According to r2SCAN meta-GGA, Ca2Zn4InAl3 (P-4m2) has a per-atom electron population of the occupied Al(3p) states of 3.2 and a band center ε_3p − EF of occupied Al states of -2.51 eV.
According to r2SCAN meta-GGA, WMn3Pd12 (P4/mmm) has a per-atom electron population of the occupied W(5d) states of 4.7, a band center ε_5d − EF of occupied W states of -3.56 eV, a per-atom electron population of the occupied Mn(3d) states of 5.4, a band center ε_3d − EF of occupied Mn states of -2.92 eV, a per-atom electron population of the occupied Pd(4d) states of 9.3 and a band center ε_4d − EF of occupied Pd states of -2.94 eV.